Crystal  Space group  Theory  Lowest ω$_{opt}$(Γ) (< 0 if imaginary) [cm-1]
AgCuF6  P312  r2SCAN  137.8
TcAgF6  R-3  PBEsol  78.59
Co1 Fe1 Si2 Sr1  #119  HISS  144.5
Ag1 Ba1 Mg2 Zn1  #107  PET-OMat-S (machine-learned potential)  77.27
Cd1 In2 N4 Si1  #121  PBEsol  117.1
CaRu2Ge2  I4/mmm  MACE-MPA-0 (machine-learned potential)  106.5
AgCd2InSe4  Cm  PBEsol  23.45
CuIn2SnBi  P3m1  PBEsol  51.96